Calculated properties

According to DFT (r2SCAN), Mg4Se3S (space group Pm-3m, no. 221) has an energy of mixing from MgS and MgSe in the Fm-3m structure of 16.05 meV/atom.